Calculated properties

ε-TiO, (11-21) face | PBEsol | specific surface energy 2.08 J/m^2
MgAl4Te7 (P1), (01-1) surface | r2SCAN (remark: may be polar) | specific surface energy 0.40 J/m^2
OF2 (Imm2, orthorhombic), (031) face | r2SCAN+rVV10 | specific surface energy 0.10 J/m^2
TaReP2 (P-6m2), (11-24) surface | r2SCAN | specific surface energy 1.80 J/m^2